{"formula": "CdNa2O2", "sg": "Cc, No. 9", "xc": "DFT-r2SCAN", "magnetic moment [μB/atom]": 0.0}
{"formula": "CuF4Mn", "sg": "I4/mcm, No. 140", "xc": "r2SCAN+rVV10", "magnetic moment [μB/atom]": 0.7}
{"formula": "PaRh2Ga", "sg": "Fm-3m", "xc": "DFT-r2SCAN", "remark": "the magnetic order is undecided", "magnetic moment [μB/atom]": 0.1}
{"formula": "Cd2P2Sr2Te", "sg": "R-3m, No. 166", "xc": "r2SCAN+rVV10", "magnetic moment [μB/atom]": 0.0}
{"formula": "MoOs", "sg": "Pm-3m, No. 221", "xc": "DFT-r2SCAN", "magnetic moment [μB/atom]": 0.0}
{"formula": "Tl7CuF9", "sg": "C2/m", "xc": "DFT-r2SCAN", "magnetic moment [μB/atom]": 0.0}
{"formula": "Cu2LiTi", "sg": "P4/nmm, No. 129", "xc": "DFT-r2SCAN", "magnetic moment [μB/atom]": 0.0}
{"formula": "CuGd2S4", "sg": "C2/m, No. 12", "xc": "DFT-PBE", "magnetic moment [μB/atom]": 0.0}
{"formula": "FeKTe2", "sg": "C2/c, No. 15", "xc": "DFT-r2SCAN", "magnetic moment [μB/atom]": 0.0}
{"formula": "Tm2NiGe6", "sg": "Amm2", "xc": "DFT-PBE", "remark": "4f moments left out", "magnetic moment [μB/atom]": 0.0}
{"formula": "Co3RuSc2Si4", "sg": "P-4m2, No. 115", "xc": "DFT-r2SCAN", "magnetic moment [μB/atom]": 0.0}
{"formula": "AlBO3 (aluminum orthoborate)", "sg": "C2/c, No. 15", "xc": "r2SCAN0", "magnetic moment [μB/atom]": 0.0}
{"formula": "BaFeNbO6Sr", "sg": "F-43m, No. 216", "xc": "DFT-r2SCAN", "magnetic moment [μB/atom]": 0.0}
{"formula": "RbBiF6 (rubidium hexafluorobismuthate)", "sg": "R-3m, No. 166", "xc": "DFT-PBE", "magnetic moment [μB/atom]": 0.0}
{"formula": "Li2MgSiO4 (lithium magnesium orthosilicate)", "sg": "I-42m, No. 121", "xc": "r2SCAN+U", "magnetic moment [μB/atom]": 0.0}
{"formula": "AcFeH8Mg2", "sg": "P-3m1, No. 164", "xc": "DFT-r2SCAN", "magnetic moment [μB/atom]": 0.0}